rev-vdW-DF2 predicts that the band of the O-H stretch of hydrogen-bonded OH bonded to Hf and Si (one mode per cell) at the reacting site after the step O-H* + HfCl4 → O-HfCl3* + HCl on α-quartz SiO2(0001) with 9.7 geminal silanols per nm² (1.4 nm² cell) (remark: the product may have lower forms) has an average length of the bonds undergoing the stretching vibration of 1.005 Å.